Simulation summary

r²SCAN-D4//ωB97X-D3(BJ) gives MnOCl₂ → MnOCl + Cl (gas phase) (remark: not checked against measurements) a bond dissociation energy at 0 K of 3.55 eV.
r²SCAN-D4//ωB97X-D3(BJ) predicts that the gas-phase dissociation HfCpBr3 → HfCpBr2 + Br (remark: not checked against measurements) has a bond dissociation energy at 0 K of 4.35 eV.
CCSD(T)//ωB97X-D3(BJ) predicts that the gas-phase dissociation Sn(NH2)4 → Sn(NH2)3 + NH2 (remark: not checked against measurements) has a bond dissociation energy at 0 K of 3.21 eV.
r²SCAN-D4//ωB97X-D3(BJ) predicts that the gas-phase dissociation MgCl(OtBu) → Mg(OtBu) + Cl (remark: not checked against measurements) has a bond dissociation energy at 0 K of 4.72 eV.
r²SCAN-D4//ωB97X-D3(BJ) predicts that the dissociation of gaseous Mo(O₂CH) into Mo and O₂CH (remark: not checked against measurements) has a bond dissociation energy at 0 K of 3.40 eV.
B2GP-PLYP-D3(BJ)//ωB97X-D3(BJ) predicts that the gas-phase dissociation IrCp(C2H4)2 → Ir(C2H4)2 + Cp (remark: not checked against measurements) has a bond dissociation energy at 0 K of 4.03 eV.
r²SCAN-D4//ωB97X-D3(BJ) predicts that the gas-phase dissociation SnMeBr → SnBr + CH3 (remark: not checked against measurements) has a bond dissociation energy at 0 K of 2.14 eV.
r²SCAN-D4//ωB97X-D3(BJ) predicts that FNO₂ → FNO + O (gas phase) (remark: not checked against measurements) has a bond dissociation energy at 0 K of 3.26 eV.
PBE0-D3(BJ)//ωB97X-D3(BJ) predicts that the gas-phase dissociation ZrCp(OH) → Zr(OH) + Cp (remark: not checked against measurements) has a bond dissociation energy at 0 K of 4.74 eV.
ωB97M-V//ωB97X-D3(BJ) gives As(O)H → AsH + O (gas phase) (remark: not checked against measurements) a bond dissociation energy at 0 K of 4.56 eV.
r²SCAN-D4//ωB97X-D3(BJ) gives Co(CO)(NO)(OH₂) → Co(CO)(NO) + H₂O (gas phase) (remark: not checked against measurements) a bond dissociation energy at 0 K of 0.89 eV.
PBE0-D3(BJ)//ωB97X-D3(BJ) gives the gas-phase dissociation ScMe2 → ScMe + CH3 (remark: not checked against measurements) a bond dissociation energy at 0 K of 2.64 eV.
PBE0-D3(BJ)//ωB97X-D3(BJ) predicts that the gas-phase dissociation SnCl(NH2)2 → Sn(NH2)2 + Cl (remark: not checked against measurements) has a bond dissociation energy at 0 K of 2.18 eV.
B2GP-PLYP-D3(BJ)//ωB97X-D3(BJ) predicts that FeI₂(CO)₄ → FeI₂(CO)₃ + CO (gas phase) (remark: not checked against measurements; a ground state's spin is unsure) has a bond dissociation energy at 0 K of 1.56 eV.
r²SCAN-D4//ωB97X-D3(BJ) predicts that the gas-phase dissociation C3H6 → C2H3 + CH3 (parent molecule: propene) (remark: not checked against measurements) has a bond dissociation energy at 0 K of 3.95 eV.
r²SCAN-D4//ωB97X-D3(BJ) gives IrCl(PF₃) → Ir(PF₃) + Cl (gas phase) (remark: not checked against measurements) a bond dissociation energy at 0 K of 3.50 eV.
ωB97M-V//ωB97X-D3(BJ) predicts that HfCl₄(C₂H₄) → HfCl₄ + C₂H₄ (gas phase) (remark: not checked against measurements) has a bond dissociation energy at 0 K of 0.21 eV.
r²SCAN-D4//ωB97X-D3(BJ) gives the gas-phase dissociation InH3(PMe3) → InH2(PMe3) + H (remark: not checked against measurements) a bond dissociation energy at 0 K of 3.00 eV.
PBE0-D3(BJ)//ωB97X-D3(BJ) gives the gas-phase dissociation CF3CF2CH3 → CH3CF2CF2 + F (parent molecule: 1,1,1,2,2-pentafluoropropane) (remark: not checked against measurements) a bond dissociation energy at 0 K of 5.22 eV.
r²SCAN-D4//ωB97X-D3(BJ) predicts that Ni(CO)₃(OH₂) → Ni(CO)₃ + H₂O (gas phase) (remark: not checked against measurements) has a bond dissociation energy at 0 K of 0.36 eV.
ωB97M-V//ωB97X-D3(BJ) predicts that the gas-phase dissociation SiFBr2 → SiBr2 + F (remark: not checked against measurements) has a bond dissociation energy at 0 K of 4.50 eV.
r²SCAN-D4//ωB97X-D3(BJ) gives the gas-phase dissociation AlCl2(OPh) → AlCl(OPh) + Cl (remark: not checked against measurements) a bond dissociation energy at 0 K of 4.92 eV.
CCSD(T)//ωB97X-D3(BJ) predicts that the gas-phase dissociation BH2(SMe) → BH(SMe) + H (remark: not checked against measurements) has a bond dissociation energy at 0 K of 4.39 eV.
PBE0-D3(BJ)//ωB97X-D3(BJ) predicts that the gas-phase dissociation B(vinyl)2 → B(vinyl) + C2H3 (remark: not checked against measurements) has a bond dissociation energy at 0 K of 4.42 eV.